r2SCAN + one-dimensional multiphonon theory with HSE06 coupling predicts that Zr at the Al position in aluminum nitride (total magnetization (μB): 1 for q = 0, 2 for q = -1) (remark: depends on where the coupling is taken; such values missed their lab check badly, and real capture can be far faster) has a σn (direct multiphonon, 300 K, q = 0) of 7.4e-19 cm². HISS predicts that N occupying the oxygen site in amorphous 2:1:2 In-Ga-Zn oxide (n-type limit (EF at the CBM), chemical potentials set by ½N2 and ½O2, original first shell of the O site: Zn at 2.01 Å, In at 2.08, 2.19 and 2.24 Å) (remark: a learned potential made the glass; not checked against measurements, and a related check on crystals missed; a single hole may be bound too weakly; one site in one model) has an E_form, charge state 0 of 4.93 eV. r2SCAN+rVV10 predicts that an O atom (in a molecule with no bond to the surface; bonded to C; accepting 2 H bonds from O) of intact adsorbed EtCOOH on α-cristobalite SiO2(101) surface with 4.9 single silanol groups per nm² (coverage 0.61 × 10¹⁴ cm⁻²) has an oxygen–carbon bond length of 1.23 Å, a smallest hydrogen–acceptor separation in hydrogen bonds donated to this atom by oxygen of 1.70 Å and a z coordinate relative to the highest non-hydrogen atom of the slab without adsorbate of 1.1 Å. HSE06 gives C on O's site in β-Ga2O3 [C2/m] (on the O site with 3 Ga neighbours at a mean 1.87 Å, net spin 0 μB at charge +2 and 1 μB at charge +1, in a metastable form at charge +2) (remark: one charge is never the lowest (negative U)) a charge-state transition level (2+/+) referenced to the VBM of 1.44 eV and a charge-state transition level (2+/+) under the CBM of 2.77 eV. B2GP-PLYP-D3(BJ)//ωB97X-D3(BJ) predicts that the gas-phase dissociative electron attachment e⁻ + InCl(NEt2) → In(NEt2)⁻ + Cl (remark: not checked against measurements) has a 0 K thermochemical limit for the reaction of 2.32 eV. r2SCAN+rVV10 on r2SCAN geometries predicts that an added Rh atom in a-HfSiO4 (charge state 0, averaged over the lowest-energy site in each cell) (remark: not checked against measurements; a learned potential made the glass) has a solution energy relative to bulk Rh of 2.47 eV and a solution energy with a gas-phase Rh atom as reference of -3.32 eV. r2SCAN+rVV10 predicts that La in place of Zr at the 180° domain wall on (010) in polar orthorhombic (Pca21) ZrO2 (with the tetragonal pattern reversed and the polar layers in register, which is locally Pbca, charge -1, defect at (0, 0, 0) of the non-polar parent's cell, one defect per 54 Å² of wall, wall moving with oxygen crossing the cation plane) (remark: not checked against measurements) has an energy barrier for moving the defect-free domain wall over the same wall area of 0.656 eV. DD-RSH-CAM gives a B interstitial in α-quartz germanium dioxide [No. 152] (remark: a lower state may be missing; this method missed its lab check) a most positive thermodynamically stable charge state of 3 e and a lowest stable charge state of -1 e. r2SCAN+rVV10 gives the reaction Si-CH3 + NH3 → Si-NH2 + CH4 of one molecule with one Si-CH3 bond in methylated silica glass (SiCOH) with three Si atoms for every two methyl groups (simulation cell Si27C18O45H54) (at one 1.83 Å bond picked for a low product, with the attacked Si bonded to 3 O and 1 C, and the leaving C to 3 H and 1 Si at angles of 110°, 111° and 113° to the bond, at the transition state) (remark: the glass is a bond-switching model) a Bader charge on Si at the site of attack of 3.18 e, a Bader charge of the leaving carbon of -0.55 e, a Bader effective charge of the N atom originating from the molecule of -1.52 e and a q_Bader(transferred H) of 0.44 e. PBEsol on r2SCAN geometries predicts that the model's 11 Pt atoms bonded to nine Pt in the electrode in a stack of amorphous Al2O3 between Pt(111) electrodes (remark: atoms' shifts narrowly missed their lab check; one small model of the interface) has a mean Pt 4f binding energy minus its electrode-interior mean in the initial-state picture of -0.39 eV, a minimum initial-state Pt 4f core-level shift relative to the mean line inside the electrode of -0.57 eV and a highest Pt 4f binding energy shift without final-state screening, with zero at the mean line in the electrode interior of -0.29 eV. r2SCAN+rVV10 gives adsorbed N2H4 on clean anatase-TiO2(101) (molecularly adsorbed at 0.86 per nm²) an E_ads (negative for stable adsorption) of -1.46 eV. harmonic transition-state theory on r2SCAN+rVV10//rev-vdW-DF2 gives the reaction SiHBr* → SiH* + Br* on Si-terminated ZrSi2(021) (axes c < a < b) (remark: the same calculation in rev-vdW-DF2 missed its lab check on barriers) a base-10 logarithm of the forward reaction rate constant in s⁻¹ at 200 °C of 9.2, a base-10 logarithm of the forward reaction rate constant in s⁻¹ at 300 °C of 9.7, a base-10 logarithm of the forward reaction rate constant in s⁻¹ at 400 °C of 10.2 and a log10 kb (s⁻¹ per site, unit coverages) at 300 °C of 1.4. transition-state theory on rev-vdW-DF2//r2SCAN+rVV10 predicts that the reaction GeH3SiH3(g) → GeH2SiH3* + H* (dissociative adsorption) at two bonded surface atoms (bare Si and bare Si) on otherwise H-terminated Si(110) (1.25 nm² supercell) (remark: r2SCAN+rVV10 missed its lab check on barriers) has a lg(r/s⁻¹) per vacant site for reaction from the gas phase at 400 °C and 1 Torr of 2.0, a lg(r/s⁻¹) per vacant site for reaction from the gas phase at 600 °C and 1 Torr of 1.9, a lg(r/s⁻¹) per vacant site for reaction from the gas phase at 800 °C and 1 Torr of 1.8, a lg(r/s⁻¹) per vacant site for reaction from the gas phase at 1000 °C and 1 Torr of 1.8, a lg(k/s⁻¹) for passage over the barrier from the adsorbed state at 400 °C of 9.7 and a lg(k/s⁻¹) for passage over the barrier from the adsorbed state at 600 °C of 10.3. r2SCAN + SOC + Boltzmann transport with a constant mean free path gives La4CoCd [No. 216] (r2SCAN-optimized geometry) (remark: the same calculation in r2SCAN missed its lab check) an ordinary low-field Hall coefficient RH at 295 K (negative for electrons) of -10.3 ×10⁻¹⁰ m³/C. ωB97M-V/SMD//B3LYP-D4 predicts that the aqueous reaction of water with the SiCN model cluster Si(CH2SiH3)(OH)2-NHSiH3 that breaks the Si–N bond (extra explicit H2O: 3, medium: pure water, mechanism: direct with no adduct) (remark: this method missed its lab check; ωB97M-V's Si-N barriers are far below those from measured etch rates) has a ΔG‡(25 °C, largest rise from reactants or any earlier minimum) of 94.2 kJ/mol and a log10(k_Eyring/s⁻¹) per bond at 25 °C in pure water of -3.7. ωB97M-V//ωB97X-D3(BJ) gives the gas-phase ligand exchange MoH2Cp2 + BCl3 → MoHCp2Cl + BHCl2 (remark: not checked against measurements) a 298 K activation enthalpy for the singlet channel measured from the separated-reactant asymptote of 35.4 kJ/mol.